Simulation summary

Compound & Case & Method & Smallest interatomic distance between non-bonded adsorbate H and surface Cu atoms [Å] & Largest change in carbon-hydrogen bond length on adsorption [Å] & Maximum adsorption-induced C–C bond length change [Å] \\
\hline
C$_2$H$_6$ adsorption complex on clean Cu(111) & molecular adsorption, coverage 1.14 nm⁻² & r²SCAN+rVV10 & 2.39 & 0.009 & -0.003 \\